Computed values

DFT-r2SCAN gives an O atom (bonded to 1 In, 1 Ga and 1 Zn; to 2 Ga and 1 Zn without the defect; 1.47 Å from the defect) at interstitial H (charge -1; as a hydroxyl; nearest metals Ga at 2.3 Å, Zn at 2.5 Å, Ga at 2.6 Å, In at 2.8 Å and In at 2.8 Å) in amorphous InGaZnO_x (In/Ga/Zn molar ratio 3/2/1) (remark: such values missed their lab check; a learned potential made the glass; metals trap two of the electrons, and in HSE06 such forms are almost never as stable as charge +1; includes a lasting rearrangement of the glass) a ¹⁷O quadrupole coupling C_Q (eQV_zz/h) of -4.28 MHz and a quadrupole asymmetry parameter η of 0.71.
HSE06 on r2SCAN geometries gives an O atom (bonded to 2 Ga and 1 Zn; 3.15 Å from the defect) at an O vacancy holding two H (charge +2; as one H on metal and a hydroxyl; the missing O was bonded to 3 Ga; nearest metals Ga at 1.8 Å, Ga at 2.4 Å, Ga at 2.8 Å, Ga at 2.9 Å and Ga at 3.1 Å) in amorphous InGaZnO_x (In/Ga/Zn molar ratio 1/4/1) (remark: such values missed their lab check; a learned potential made the glass; the sign means little, as η is near 1) a ¹⁷O quadrupole coupling C_Q (eQV_zz/h) of 5.05 MHz.
DFT-r2SCAN gives an O atom (bonded to 4 In; 2.99 Å from the defect) at an O vacancy holding two H (charge +2; as one H on metal and a hydroxyl; the missing O was bonded to 2 In, 1 Ga and 1 Zn; nearest metals In at 2.1 Å, Zn at 2.2 Å, In at 2.2 Å, Ga at 2.4 Å and Ga at 3.7 Å) in amorphous InGaZnO_x (In/Ga/Zn molar ratio 10/1/1) (remark: such values missed their lab check; a learned potential made the glass) a ¹⁷O quadrupole coupling C_Q (eQV_zz/h) of 1.88 MHz and a quadrupole asymmetry parameter η of 0.27.
DFT-r2SCAN gives an O atom (bonded to 2 Ga and 1 Zn; 3.53 Å from the defect) at an O vacancy holding two H (charge +2; as one H on metal and a hydroxyl; the missing O was bonded to 1 In and 2 Ga; nearest metals Ga at 1.9 Å, Ga at 2.1 Å, In at 2.3 Å, Zn at 2.9 Å and Zn at 3.1 Å) in glassy InGaZnO4 (remark: such values missed their lab check; a learned potential made the glass; includes a lasting rearrangement of the glass) a ¹⁷O quadrupole coupling C_Q (eQV_zz/h) of 4.40 MHz and a quadrupole asymmetry parameter η of 0.37.
LAK on r2SCAN geometries predicts that an O atom (bonded to 2 Ga and 1 Zn; 3.09 Å from the defect) at an O vacancy (charge +2; the missing O was bonded to 2 In and 1 Ga; nearest metals Ga at 2.0 Å, Ga at 2.4 Å, In at 2.4 Å, In at 3.0 Å and Ga at 3.0 Å) in amorphous In-Ga-Zn oxide (In:Ga:Zn = 1:3:2) (remark: such values missed their lab check; a learned potential made the glass; includes a lasting rearrangement of the glass; the sign means little, as η is near 1) has a ¹⁷O quadrupole coupling C_Q (eQV_zz/h) of 5.02 MHz.
LAK on r2SCAN geometries gives an O atom (bonded to 1 Ga and 3 Zn; 2.77 Å from the defect) at an O vacancy (charge 0; the missing O was bonded to 1 Ga and 3 Zn; nearest metals Ga at 1.6 Å, Zn at 1.8 Å, Zn at 2.5 Å, Zn at 2.7 Å and Ga at 3.6 Å) in amorphous Ga-Zn mixed oxide with a molar Ga-to-Zn ratio of 1:1 (remark: such values missed their lab check; a learned potential made the glass) a ¹⁷O quadrupole coupling C_Q (eQV_zz/h) of 1.87 MHz.
DFT-r2SCAN predicts that an O atom (bonded to 4 In; 3.70 Å from the defect) at an O vacancy (charge 0; the missing O was bonded to 3 In; nearest metals In at 1.8 Å, In at 1.8 Å, In at 2.5 Å, In at 3.4 Å and In at 3.7 Å) in glassy In2O3 (remark: such values missed their lab check; a learned potential made the glass; the sign means little, as η is near 1) has a ¹⁷O quadrupole coupling C_Q (eQV_zz/h) of 2.00 MHz and a quadrupole asymmetry parameter η of 0.91.
HSE06 on r2SCAN geometries predicts that an O atom (bonded to 2 In and 2 Zn at 1.98 to 2.21 Å) (the lower in coupling of 2 such) in amorphous InGaZnO_x (In/Ga/Zn molar ratio 2/1/3) (non-defective cell, melt-quench realization 2) (remark: such values missed their lab check; a learned potential made the glass) has a ¹⁷O quadrupole coupling C_Q (eQV_zz/h) of -2.24 MHz.